compound & case & functional & remark & difference of the Ta 4f binding energy from that of gaseous TaF5 (the solid's counted from the Fermi level, and the gas's from the vacuum level) [eV] \\
\hline
amorphous HfO2 between TaN(001) electrodes & mean line of the regular Ta atoms inside the electrode in a stack & LAK ΔSCF on r²SCAN geometries & one small model of the interface & -11.66 \\